## a-WO₃ with 4.1 OH/nm² (W native oxide model), reaction MoCl5 → MoCl4* + Cl* at a full inhibitor layer of butanethiol (bound by BuSH + OH* → C4H9S* + H2O; 4.1 per nm²), 1.46 nm² supercell
optB88-vdW//r2SCAN+rVV10 results
remark: not checked against measurements; one patch of a glass that a learned potential made
adsorbed-product state energy with respect to the isolated reactants: -1.01 eV

## CH₃N(CH)CH₂* → CH₃N(C)CH₂* + H* step on the Ni-terminated δ-Ni₂Si(100) slab (axes b < a < c)
RPBE//rev-vdW-DF2 results
remark: not checked against measurements
reaction energy at infinite separation of the adsorbed species: 0.75 eV

## the reaction Al(CH3)ClF* → Al(CH3)F* + Cl* on Al/Ir-terminated IrAl(110)
r2SCAN+rVV10//rev-vdW-DF2 results
remark: this method puts whole depositions too far uphill
reaction energy at infinite separation of the adsorbed species: 0.08 eV

## *Al(C₂H₅)₃ + *CuCl → *Al(C₂H₅)₃Cl + *Cu on Al-terminated θ-phase CuAl₂(001)
rev-vdW-DF2 results
remark: this method puts whole depositions too far uphill; the surface itself rearranges
reaction energy at infinite separation of the adsorbed species: 0.08 eV

## decomposition of adsorbed Ru(C₂H₅)(CO)₂ to adsorbed Ru(C₂H₅)(CO) and adsorbed CO on the Ru(101̄1) surface
RPBE//rev-vdW-DF2 results
remark: this method puts whole depositions too far uphill
reaction energy at infinite separation of the adsorbed species: -0.21 eV

## amorphous Al₂O₃ surface with an OH density of 7.2 nm⁻², reaction O-H* + WOCl4 → O-WOCl3* + HCl, 1.11 nm² supercell
rev-vdW-DF2//r2SCAN+rVV10 results
remark: not checked against measurements; one patch of a glass that a learned potential made; other bonds change too; the slab has a lower form
adsorbed-product state energy with respect to the isolated reactants: -1.48 eV
energy of the separated products relative to the separated reactants: -1.05 eV
byproduct desorption energy, E_des: 0.43 eV

## methylated a-SiO₂ slab modeling SiOCH, bearing 2.8 Si-CH₃ groups and 1.4 OH groups per nm², reaction O-H* + HfCp2Me2 → O-Hf(C5H5)Me2* + CpH (HfCp2Me2 = bis(cyclopentadienyl)dimethylhafnium), 1.45 nm² supercell
r2SCAN+rVV10 results
remark: not checked against measurements; one patch of a glass that a learned potential made; the slab may have a lower form
adsorbed-product state energy with respect to the isolated reactants: -0.81 eV
energy of the separated products relative to the separated reactants: -0.35 eV
byproduct desorption energy, E_des: 0.46 eV

## iodine transfer from adsorbed SiIN(C(CH₃)(NCH₃))(CH₃) to the Si-terminated (111) face of NiSi₂ (forming SiN(C(CH₃)(NCH₃))(CH₃)* + I*)
rev-vdW-DF2 results
remark: not checked against measurements
reaction energy at infinite separation of the adsorbed species: -0.08 eV

## reaction TiCp(NH)Cl3* → TiCpCl3* + NH* on N/Ti-terminated TiN(100)
r2SCAN+rVV10//rev-vdW-DF2 results
remark: this method puts whole depositions too far uphill
reaction energy at infinite separation of the adsorbed species: 1.55 eV

## reaction MoO(acac)2* → Mo(acac)2* + O* on Mo(110), acac: acetylacetonate
optB88-vdW//rev-vdW-DF2 results
remark: this method puts whole depositions too far uphill
reaction energy at infinite separation of the adsorbed species: -0.74 eV

## the reaction AlH3Cl* + TaCl4* → TaHCl4* + AlH2Cl* on Al-terminated Al3Ta(110)
r2SCAN+rVV10//rev-vdW-DF2 results
remark: this method puts whole depositions too far uphill; the program warned about an electronic state
reaction energy at infinite separation of the adsorbed species: 0.23 eV

## Al₃O₃N with an amorphous structure, reaction Al-O + H2O → Al-OH + H-O of one molecule with one Al-O bond, one bond picked for low TS energy, r = 1.85 Å, attacked Al coordination: 4 O + 1 N, leaving O coordination: 3 Al (132°, 139° to the bond)
r2SCAN on r2SCAN+rVV10 geometries results
remark: the same calculation in r2SCAN+rVV10 missed its lab check on reaction energies; a learned potential made the glass; other bonds change too; the search is unsure in glasses with a metal
reaction energy ΔE referenced to the isolated molecule and the bare glass, negative if favorable: -0.34 eV

## the reaction SiClCH3* → CH3* + SiCl* on Si-terminated hexagonal MoSi2(10-11)
optB88-vdW//rev-vdW-DF2 results
remark: not checked against measurements
reaction energy at infinite separation of the adsorbed species: -0.04 eV

## decomposition of adsorbed cyclo[CH(O)CH₂CH₂CHCHCH] to adsorbed 1,3-cyclohexadiene and adsorbed O on W(110), chd: 1,3-cyclohexadiene
rev-vdW-DF2 results
remark: not checked against measurements
reaction energy at infinite separation of the adsorbed species: -1.41 eV

## scission of surface-bound Al(CH₂CHCH₂)(CH₃) into surface-bound Al(CH₃) and CH₂CHCH₂ on the Al/Co termination of CoAl(110)
r2SCAN+rVV10//rev-vdW-DF2 results
remark: this method puts whole depositions too far uphill; the slab's lower magnetic state isn't used
reaction energy at infinite separation of the adsorbed species: -0.21 eV

## the reaction CH2NCH* → CH2NC* + H* on Cu(111)
r2SCAN+rVV10//rev-vdW-DF2 results
remark: not checked against measurements
reaction energy at infinite separation of the adsorbed species: 0.01 eV